Simulation summary

PET-OMAD-S (machine-learned potential) predicts that Sn4S5 (space group I4/m) has a volume of 23.7 Å³ per atom.

r2SCAN meta-GGA predicts that a LaTlSeTe(11-20) slab (space group R3m) (6.7 Å film) has an ionization potential of 4.36 eV.

DFT (PBEsol) gives a neutral Ca vacancy in Ca2ZnGa7 (space group P-4m2) (30-atom cell) a density of states within about 0.4 eV of the Fermi level of 0.283 states/eV per atom.

r2SCAN meta-GGA predicts that Cr6GaGe (space group Pm-3) has a lattice constant a of 4.550 Å.